Computed values

Within TASK, an H interstitial near where Si3N4 meets the (1-100) face of GaN (4.6 Å inside a-Si3N4 from interface 2, coordinated by 1 N (q = +1) or 1 Si (q = -1)) (remark: one site in one model; shallow levels aren't counted) is found to have a stable charge from the valence band maximum to the conduction band minimum of GaN of 1 e. Within TASK, Mg_Ga near the Al2O3/GaN(0001) interface (3.5 Å into the GaN from its (0001) gallium-face interface with Al2O3 (interface 1)) (remark: one site in one model; shallow levels aren't counted) is found to have a stable charge from the valence band maximum to the conduction band minimum of GaN of -1 e. Within hybrid DFT (HSE06), Al at the Ga site near the interface of pseudomorphic Al0.25Ga0.75N on a GaN(0001) substrate (6.2 Å into GaN from interface 1, Ga-face GaN (0001) / Al0.25Ga0.75N, 4-fold N coordination) (remark: one site in one model; shallow levels aren't counted) is found to have a stable charge from the valence band maximum to the conduction band minimum of GaN of 0.00 e.